Calculated properties

## Cs4PdNiSb4 [C2/m], (010) surface, 15.1 Å film
GGA-PBEsol results
remark: doubtful: the cells may differ in a second way, such as a distortion that only some of them made, so their differences needn't come from the stated change
ionization potential: 2.69 eV

## cubic Cd3 Pd1 [Pm-3m], (111) slab, 4.8 Å film
GGA-PBEsol results
work function: 4.31 eV

## cubic Laves phase YIr2, neutral V_{Y}, 24-atom cell, Ir-rich
GGA-PBEsol results
formation energy: 1.49 eV

## trigonal Ge3 Si1 Sn2 [P3m1], In_{Sn} (next to 4 Sn), 1 in 12
r²SCAN results
remark: doubtful
net spin moment of the cell: 0.000 μB
largest spin moment on one atom: 0.000 μB